Calculated properties

According to HSE06, potassium copper oxide (KCuO) (space group I4/mmm) has a lowest zone-center optical phonon frequency (negative if imaginary) of 63.34 cm-1.
According to PBEsol, V2Fe (space group C2/c) (on the lattice of Mn2Fe) has a lowest zone-center optical phonon frequency (negative if imaginary) of -143.2 cm-1.
At the MACE-MPA-0 (machine-learned potential) level, magnesium zirconium titanium nitride (Mg3Zr2TiN6) (space group C2/m) shows a lowest zone-center optical phonon frequency (negative if imaginary) of -101.3 cm-1.
According to r2SCAN, lead niobium oxide (PbNb2O6) (space group C2/m) has a lowest zone-center optical phonon frequency (negative if imaginary) of 51.16 cm-1.
According to HSE06, AlAsO4 (space group F-43m) has a lowest zone-center optical phonon frequency (negative if imaginary) of -108.3 cm-1.
At the r2SCAN level, In3AlAs3Sb (space group Pmm2) shows a lowest zone-center optical phonon frequency (negative if imaginary) of 42.89 cm-1.
According to HSE06, intermetallic Hf3FeAl4 (space group P4/mmm) has a lowest zone-center optical phonon frequency (negative if imaginary) of 68.65 cm-1.
At the MACE-MPA-0 (machine-learned potential) level, RuCoPbO6 (space group P312) (at 6 GPa) shows a lowest zone-center optical phonon frequency (negative if imaginary) of 66.39 cm-1.